First-principles data

| formula | symmetry | method | result |
|---|---|---|---|
| Co1 Fe1 Si2 | P2<sub>1</sub>, No. 4 | r2SCAN | electrons per atom (filled shells, Fe 3d) 7.2; band centre from the Fermi level (filled shells, Fe 3d) -2.05 eV; electrons per atom (filled shells, Co 3d) 8.0; band centre from the Fermi level (filled shells, Co 3d) -2.37 eV; electrons per atom (filled shells, Si 3p) 2.8; band centre from the Fermi level (filled shells, Si 3p) -5.23 eV |
| Se1 Te1 Zn2 | I-42d, No. 122 | r2SCAN+rVV10 | electrons per atom (filled shells, Zn 3d) 10; band centre from the valence band top (filled shells, Zn 3d) -6.74 eV; electrons per atom (filled shells, Te 5s) 1.9; band centre from the valence band top (filled shells, Te 5s) -11.06 eV; electrons per atom (filled shells, Te 5p) 5.1; band centre from the valence band top (filled shells, Te 5p) -2.27 eV |
| NiRh6Zn | C2/m | r2SCAN | electrons per atom (filled shells, Ni 3d) 8.7; band centre from the Fermi level (filled shells, Ni 3d) -2.17 eV; electrons per atom (filled shells, Rh 4d) 8.3; band centre from the Fermi level (filled shells, Rh 4d) -2.92 eV; electrons per atom (filled shells, Zn 3d) 10; band centre from the Fermi level (filled shells, Zn 3d) -7.18 eV |
| Al1 Cu8 Ga2 | C2/m, No. 12 | r2SCAN | electrons per atom (filled shells, Al 3p) 2.8; band centre from the Fermi level (filled shells, Al 3p) -4.13 eV |
| L12 Ni<sub>3</sub>Cu | - | r2SCAN | electrons per atom (filled shells, Ni 3d) 8.9; band centre from the Fermi level (filled shells, Ni 3d) -1.94 eV; electrons per atom (filled shells, Cu 3d) 9.7; band centre from the Fermi level (filled shells, Cu 3d) -3.10 eV |
| Ge4 La2 Pd1 Pt3 | P-4m2, No. 115 | r2SCAN | electrons per atom (filled shells, Pt 5d) 8.9; band centre from the Fermi level (filled shells, Pt 5d) -3.97 eV; electrons per atom (filled shells, Ge 4s) 1.4; band centre from the Fermi level (filled shells, Ge 4s) -9.12 eV; electrons per atom (filled shells, Ge 4p) 2.8; band centre from the Fermi level (filled shells, Ge 4p) -3.61 eV |
| Mo1 N4 Sr3 | Pbca, No. 61 | r2SCAN | electrons per atom (filled shells, Mo 4d) 3.9; band centre from the valence band top (filled shells, Mo 4d) -3.01 eV; electrons per atom (filled shells, N 2p) 4.4; band centre from the valence band top (filled shells, N 2p) -1.49 eV |
| Ag4Zn2In | P1 | r2SCAN | electrons per atom (filled shells, Ag 4d) 9.8; band centre from the Fermi level (filled shells, Ag 4d) -5.17 eV; electrons per atom (filled shells, Zn 3d) 10; band centre from the Fermi level (filled shells, Zn 3d) -7.72 eV; electrons per atom (filled shells, In 5s) 1.5; band centre from the Fermi level (filled shells, In 5s) -5.98 eV |
| AgPdAuF6 | P42nm | r2SCAN | electrons per atom (filled shells, Ag 4d) 9.8; band centre from the valence band top (filled shells, Ag 4d) -1.34 eV; electrons per atom (filled shells, Pd 4d) 7.8; band centre from the valence band top (filled shells, Pd 4d) -3.76 eV; electrons per atom (filled shells, Au 5d) 9.6; band centre from the valence band top (filled shells, Au 5d) -1.30 eV |
| Ca2MnAl2Si4BO16 | P-1 | r2SCAN+U | electrons per atom (filled shells, Mn 3d) 5.2; band centre from the valence band top (filled shells, Mn 3d) -2.00 eV; electrons per atom (filled shells, Al 3p) 0.7; band centre from the valence band top (filled shells, Al 3p) -5.16 eV; electrons per atom (filled shells, Si 3p) 0.9; band centre from the valence band top (filled shells, Si 3p) -5.48 eV |
| Ag1 Zn1 Zr1 | P6<sub>3</sub>/mmc, No. 194 | r2SCAN | electrons per atom (filled shells, Zr 4d) 3.5; band centre from the Fermi level (filled shells, Zr 4d) -1.95 eV; electrons per atom (filled shells, Ag 4d) 9.7; band centre from the Fermi level (filled shells, Ag 4d) -5.52 eV; electrons per atom (filled shells, Zn 3d) 9.9; band centre from the Fermi level (filled shells, Zn 3d) -7.56 eV |
| alpha-ThSi2-type YbSi<sub>2</sub> | - | r2SCAN | electrons per atom (filled shells, Yb 5d) 2.1; band centre from the Fermi level (filled shells, Yb 5d) -4.13 eV; electrons per atom (filled shells, Yb 4f) 13.7; band centre from the Fermi level (filled shells, Yb 4f) -0.61 eV; electrons per atom (filled shells, Si 3p) 2.8; band centre from the Fermi level (filled shells, Si 3p) -4.36 eV |
| Al1 Nb6 Sb1 | Pm-3, No. 200 | r2SCAN | electrons per atom (filled shells, Sb 5p) 3.4; band centre from the Fermi level (filled shells, Sb 5p) -4.17 eV |
| Fe1 Lu6 Sb2 | P-62m, No. 189 | r2SCAN | electrons per atom (filled shells, Lu 5d) 2.2; band centre from the Fermi level (filled shells, Lu 5d) -1.90 eV; electrons per atom (filled shells, Lu 4f) 14; band centre from the Fermi level (filled shells, Lu 4f) -5.10 eV; electrons per atom (filled shells, Fe 3d) 6.7; band centre from the Fermi level (filled shells, Fe 3d) -2.39 eV |
| Au3 Ba2 Ga1 | Pmm2, No. 25 | r2SCAN | electrons per atom (filled shells, Ga 4p) 2.6; band centre from the Fermi level (filled shells, Ga 4p) -2.27 eV |
| Y4AsTe3 | I4/mmm | r2SCAN+rVV10 | electrons per atom (filled shells, Y 4d) 2.2; electrons per atom (filled shells, As 4s) 1.5; band centre from the Fermi level (filled shells, As 4s) -11.42 eV; electrons per atom (filled shells, As 4p) 4.0; band centre from the Fermi level (filled shells, As 4p) -3.33 eV; electrons per atom (filled shells, Te 5s) 1.6 |
| Mn2Ni3Pt3 | Pmmm | r2SCAN | electrons per atom (filled shells, Mn 3d) 5.6; band centre from the Fermi level (filled shells, Mn 3d) -2.63 eV; electrons per atom (filled shells, Ni 3d) 8.8; band centre from the Fermi level (filled shells, Ni 3d) -1.91 eV; electrons per atom (filled shells, Pt 5d) 9.1; band centre from the Fermi level (filled shells, Pt 5d) -3.56 eV |
| BaPdAuGaSn | P4/nmm | r2SCAN | electrons per atom (filled shells, Sn 5p) 2.9; band centre from the Fermi level (filled shells, Sn 5p) -2.91 eV |
| ZnNiCoF6 | P-31c | r2SCAN+U | electrons per atom (filled shells, Zn 3d) 10; band centre from the valence band top (filled shells, Zn 3d) -4.05 eV; electrons per atom (filled shells, Ni 3d) 8.1; band centre from the valence band top (filled shells, Ni 3d) -2.50 eV; electrons per atom (filled shells, Co 3d) 7.1; band centre from the valence band top (filled shells, Co 3d) -2.08 eV |
| Ba3TeS2 | Immm | r2SCAN+rVV10 | electrons per atom (filled shells, S 3p) 5.5; band centre from the valence band top (filled shells, S 3p) -1.23 eV |
| YMgRhIr | F-43m | r2SCAN | electrons per atom (filled shells, Y 4d) 2.3; band centre from the Fermi level (filled shells, Y 4d) -2.67 eV; electrons per atom (filled shells, Rh 4d) 8.6; band centre from the Fermi level (filled shells, Rh 4d) -2.04 eV; electrons per atom (filled shells, Ir 5d) 8.3; band centre from the Fermi level (filled shells, Ir 5d) -2.13 eV |
| Cr1 O8 P2 Y1 | P-3m1, No. 164 | r2SCAN+U | electrons per atom (filled shells, O 2p) 5.0; band centre from the valence band top (filled shells, O 2p) -3.28 eV |
| Br6 Gd1 Rb3 | C2, No. 5 | r2SCAN+rVV10 | electrons per atom (filled shells, Rb 4p) 6.0; band centre from the valence band top (filled shells, Rb 4p) -8.87 eV; electrons per atom (filled shells, Gd 5d) 1.7; electrons per atom (filled shells, Gd 4f) 7.1; band centre from the valence band top (filled shells, Gd 4f) -3.37 eV; electrons per atom (filled shells, Br 4p) 5.6 |
| Cr1 Mg2 O6 W1 | P2<sub>1</sub>/c, No. 14 | r2SCAN+U | electrons per atom (filled shells, Cr 3d) 4.1; band centre from the valence band top (filled shells, Cr 3d) -3.36 eV; electrons per atom (filled shells, W 5d) 3.3; band centre from the valence band top (filled shells, W 5d) -5.56 eV; electrons per atom (filled shells, O 2p) 5.1; band centre from the valence band top (filled shells, O 2p) -4.68 eV |